Calculated properties

1. Ag6 Sc3 Y1 (space group Amm2, No. 38): r2SCAN Y–neighbour distance averaged over the 14 closest atoms 3.208 angstrom